Calculated properties

## MgAg₂Zn₄ (Cm)
r²SCAN results
volume: 16.0 Å³/atom

## K3YNp2Te6 (C2/m)
r2SCAN+rVV10 results
volume: 36.2 Å³/atom

## NaLaEuH6 (P3)
r²SCAN results
volume: 13.4 Å³/atom

## HoCoGe₂ (Cmcm)
r²SCAN results
volume: 17.3 Å³/atom